DFT results

[r2SCAN meta-GGA] Cu3Ti [Pm-3m]: volume = 13 Å³/atom
[HSE06 hybrid DFT] Zr2TiHfO2 [P1], at 1.5 GPa: computed bandgap energy = 0.0 eV
[r2SCAN meta-GGA] AgCoSb6 [R-3]: density of states within about 0.2 eV of the Fermi energy = 0.585 states/eV per atom
[vdW-DF-C09] TiBiO3 [R-3c] (remark: doubtful: it includes the strain energy of another functional's geometry): formation energy = -2.3 eV per atom
[GGA-PBEsol] Mo5W4Al [P4/mmm]: reflectance at 589 nm = 60.21 %, real part of the complex refractive index at 193 nm = 1.102
[HSE06 hybrid DFT] GaCoLaSi [Cmcm], on the lattice of LaPtGaSi: density of states within about 0.2 eV of the Fermi energy = 0.633 states/eV per atom
[GGA-PBEsol] Al2Ti4CN [P-31m], at 15 GPa: computed bandgap energy = 0.0 eV
[DFT-LDA] NaKRb4As2 [P-6m2]: computed bandgap energy = 0.0 eV
[GGA-PBEsol] Al2Ga4As3Sb3 [P3m1], +3% biaxial strain in the (0001) plane: volume = 27 Å³/atom
[RS-DDH] c-boron nitride: onset energy of strong light absorption (abs. coeff. 10/μm) = 11.08 eV, reflectance at 589 nm = 11.41 %, real part of the complex refractive index at 589 nm = 2.020, imaginary refractive index (589 nm) = 0.000, real part of the complex refractive index at 193 nm = 2.173, imaginary refractive index (193 nm) = 0.000; vs measured: refractive index = 2.117 (cubic (zincblende), at 589 nm, 300 K)
[r²SCAN+rVV10] SnFe3Te2 [P63/mmc]: net magnetic moment μ = 1.2 μB/atom
[HSE06 hybrid DFT] SnNbS3Se [P3m1] (remark: doubtful: it includes the strain energy of another functional's geometry): formation energy = -0.7 eV per atom
[r2SCAN meta-GGA] Cu4P6N12O [I-43m]: net magnetic moment μ = 0.2 μB/atom
[HSE12s] GaAlCu2O4 [R-3m]: volume = 10 Å³/atom
[HSE12s] LuY2La3O9 [P3m1], -2.25% biaxial strain in the (10-10) plane, other dimensions held: computed Eg (direct) = 5.261 eV
[r²SCAN+rVV10] SbInPAs [R3m]: density of states within about 0.2 eV of the Fermi energy = 0.133 states/eV per atom
[HSE06 hybrid DFT] Al2In4P3Sb2As [R3], -2.25% biaxial strain in the (10-10) plane, other dimensions held: computed bandgap energy = 0.6 eV
[HSE06 hybrid DFT] Pb5STe2Se2 [Imm2], +1.5% uniaxial strain along [010]: unit-cell edge length a = 4.418 Å, b = 6.393 Å, lattice parameter c = 22.14 Å, ρ_calc = 7.867 g cm⁻³, mean NN distance = 3.078 Å, shortest center-to-vertex distance in the Pb coordination polyhedron = 2.985 Å
[r2SCAN meta-GGA] InCd2SrGe [I4mm]: formation energy = -0.4 eV per atom
[rVV10] C5H5ClISb [P21/m]: volume = 17 Å³/atom
[SevenNet-0 (machine-learned potential)] Co4Si5 [I4/mmm]: lowest zone-centre optic mode frequency (negative when imaginary) = 79.57 cm-1
[SevenNet-l3i5 (machine-learned potential)] SnIn2SrO6 [R-3], +1% biaxial strain in the (0001) plane, other dimensions held: E(ε) − E(0) = 2.743 meV/atom, half-trace of the in-plane stress tensor (compression negative) = 2.661 GPa
[MS2] AlGaPAs [P3m1], -1.5% biaxial strain in the (0001) plane: CBM effective mass = 0.26 m_0
[GGA-PBEsol] GaNi9Ge2 [P4/mmm]: volume = 11 Å³/atom
[PET-OMAD-S (machine-learned potential)] Sr3Al2Ge2 [Immm], -2.25% biaxial strain in the (100) plane: E(ε) − E(0) = 7.818 meV/atom, half-trace of the in-plane stress tensor (compression negative) = -2.120 GPa
[OFR2] Ni4PtPdB2 [Amm2]: density of states within about 0.2 eV of the Fermi energy = 0.657 states/eV per atom
[GGA-PBEsol] RhCs2Cl5 [P4/mmm]: formation energy = -1.4 eV per atom
[r2SCAN meta-GGA] Ga4AuPdZr2 [Amm2]: formation energy = -0.6 eV per atom
[GGA-PBEsol] Hf2ZrPbO8 [P-42m]: CBM effective mass = 0.89 m_0
[PET-OMat-S (machine-learned potential)] AuCu4In3 [P3m1] (remark: without LO-TO splitting): highest Γ-point phonon frequency = 206 cm-1
[GGA-PBEsol] B6NP5 [Pmm2]: mh* (harmonic average over directions) = 0.291 m_0
[GGA-PBEsol] FeSc3O6 [Cmc21], spins ferromagnetic: formation energy = -3.0 eV per atom